First-principles data

tetragonal AgCsC₂ (P4₂/mmc); r2SCAN meta-GGA; calculated direct band gap 2.69 eV
triclinic CaUO₈Se₂ (P-1); HSE06 hybrid DFT; calculated direct band gap 3.72 eV; calculated SOC-corrected band gap 3.51 eV; calculated smallest direct gap including spin–orbit coupling (SOC) 3.53 eV
monoclinic AuYSrTe₃ (P2₁/m); HSE06 hybrid DFT; calculated direct band gap 1.06 eV; calculated SOC-corrected band gap 0.78 eV; calculated smallest direct gap including spin–orbit coupling (SOC) 0.98 eV
Ag3CrF7 (Cm); HSE06 hybrid DFT; calculated direct band gap 0.98 eV